Calculated properties

Within r2SCAN+SOC, AuGa5Ti6 in Immm, No. 71 is found to have a density of states within about 0.4 eV of the Fermi level of 0.786 states/eV per atom.
Within MS-PBEl, FePt6 in Immm, No. 71 is found to have a density of states within about 0.4 eV of the Fermi level of 1.112 states/eV per atom, a spin polarisation near the Fermi level of -2.63 % and a largest spin moment on one atom of 3.273 μB.
Zr substituting for Sc in LaScTiIr2 in I-4m2 (1 in 5) was studied in r2SCAN meta-GGA (remark: doubtful: the average over energy may be far from the value at the Fermi level itself, and can even change the other way), where its density of states within about 0.4 eV of the Fermi level equals 0.876 states/eV per atom.
Fe5Ni2Pt3 in P4/mmm, No. 123 was studied in GGA-PBEsol (remark: doubtful), where its density of states within about 0.4 eV of the Fermi level equals 0.827 states/eV per atom and its spin polarisation near the Fermi level equals -41.38 %.
A neutral vacancy on the vanadium sublattice (next to 3 C and 3 N) in CN2Nb2V in P3m1, No. 156 (48 atoms per supercell) was studied in r2SCAN meta-GGA, where its density of states within about 0.4 eV of the Fermi level equals 0.387 states/eV per atom.
An Al-for-Ge substitution (4-fold site) in a sheet of Ge2Te3 (25% Al-doped) was studied in r2SCAN meta-GGA, where its density of states within about 0.4 eV of the Fermi level equals 0.433 states/eV per atom.
Within GGA-PBEsol, MoRuTaTi in F-43m, No. 216 is found to have a density of states within about 0.4 eV of the Fermi level of 0.657 states/eV per atom.
A Fe-for-vanadium substitution (next to 6 Se) in ordered MoVS1.5Se2.5 in P3m1, No. 156 (1 of 6 replaced) was studied in DFT-LDA, where its density of states within about 0.4 eV of the Fermi level equals 0.303 states/eV per atom, its spin polarisation near the Fermi level equals -5.37 %, its net spin moment of the cell equals 1.368 μB and its largest spin moment on one atom equals 0.477 μB.
Within HSE06 hybrid DFT, CaPt3Sc2 in P4/mmm, No. 123 is found to have a density of states within about 0.4 eV of the Fermi level of 0.429 states/eV per atom.
A neutral vacancy on the O sublattice (next to 1 Hf and 2 Ti) in HfNbO8Ti2 in C222, No. 21 (36 atoms per supercell) was studied in GGA-PBEsol, where its density of states within about 0.4 eV of the Fermi level equals 0.544 states/eV per atom, its spin polarisation near the Fermi level equals 7.50 %, its net spin moment of the cell equals 0.536 μB and its largest spin moment on one atom equals 0.090 μB.
Within WC, LaN3TaZr in P2_1/m, No. 11 is found to have a density of states within about 0.4 eV of the Fermi level of 0.326 states/eV per atom.
O substituting for N (next to 3 Hf and 3 Mo) in HfZrMoN3 in P63mc (1 in 24) was studied in HSE06 hybrid DFT, where its density of states within about 0.4 eV of the Fermi level equals 0.284 states/eV per atom.